Computed values

According to DFT (PBEsol), Be2Cu4SnGeS8 (C2) (remark: doubtful: it relaxed to a cell whose proportions differ from the given one's by over 8%) has an electron effective mass of 0.18 m_0.

According to r2SCAN meta-GGA, the V_O⁰ defect (site 2 of 3) in CdZn2O3 (Cc, monoclinic) (36-site supercell, all Δμ = 0 relative to the elemental phases) has a formation enthalpy of 3.60 eV.

At the PET-OMat-S (machine-learned potential) level, Co3PdZr2Si4 (C222, orthorhombic) shows a transverse elastic wave velocity in the polycrystal of 3.480 km/s and a Debye temperature (elastic) of 477.7 K.

According to HSE06 hybrid DFT, Rh substituting for Hf in cubic Hf3N4 (I-43d) (1 in 12) has a calculated maximum gap around the Fermi energy of 1.589 eV and a calculated HOMO-LUMO gap of 0.000 eV. In the lab, undoped Hf3N4 (cubic (c-Hf3N4), I-43d) shows a band gap of 1.8 eV.